Calculated properties

## Hg4CdS5 [R3m]
Stillinger-Weber (force field) results
lowest optical phonon at the zone centre (negative if imaginary): 33.77 cm⁻¹